DFT (r2SCAN) gives a Li-on-Hf substitution in HfO<sub>2</sub> (Pca2<sub>1</sub>) (remark: this charge state isn't settled) a Bader charge of the Li atom (defect charge +1) of 0.91 e.